chalcopyrite BeCN₂ | LDA | V/N 6.0 Å³ per atom
Al₂Co₃Nb (space group P4/mmm, tetragonal) | r2SCAN | N(E) within ~0.2 eV of EF 0.465 states/eV per atom
Ta₂NiO₆ (space group Cmmm, orthorhombic) | LDA+U (remark: not the ground state) | magnetic moment 0.22 μ_B/atom
Co₈Ir (space group I4/mmm, tetragonal), at 8 GPa | r2SCAN-L | N(E) within ~0.2 eV of EF 1.106 states/eV per atom | electron spin polarization in an energy window around EF -58.15 % | largest atomic spin magnetic moment 1.694 Bohr magnetons